Crystal; Space group; Case; Functional; Remark; Result
La₅SSe₄; I4/mmm; -; mBEEF; -; DOS within ~0.2 eV of E_F 0.621 states/eV per atom
(001)-oriented As₂Ni₄Yb surface; P4₂/mnm; 9.2 Å thick film; r2SCAN; doubtful; DOS within ~0.2 eV of E_F 1.242 states/eV per atom
(001)-oriented PSr₂ surface; Fd-3m; 9.3 Å thick film; r2SCAN+D3(BJ); -; surface energy per unit area 0.51 J/m^2
Co₃FeNi₃; R3m; -; MACE-MPA-0 (machine-learned potential); -; atomic volume 11.1 Å3/atom
Cu₃STe₃V; R3m; -; r2SCAN; -; "elastic constant C33 59.71 GPa; elastic constant C44 21.35 GPa; Poisson's ratio (Hill) 0.247; polycrystalline longitudinal sound velocity 3.487 km s⁻¹; transverse wave speed c_T in a polycrystalline solid 2.020 km s⁻¹; Debye characteristic temperature from elastic data 231.0 K"
MgZn2O3; P3m1; Ga substituting for Zn (site 4 of 4), 1 in 16; PET-OMat-S (machine-learned potential); -; substitution energy E_sub -0.14 eV
CuPt₇; Fm-3m; zinc on the copper site, 1 in every 4 substituted; r2SCAN; -; "lattice constant a 7.812 angstrom; average distance from the dopant site to its 12 nearest neighbors 2.767 angstrom; relative change in mean atomic volume 0.263 %"
AuSi₂SrZn; I-4m2; neutral strontium-site vacancy, 25-atom supercell; HSE06; -; DOS within ~0.4 eV of E_F 0.237 states/eV per atom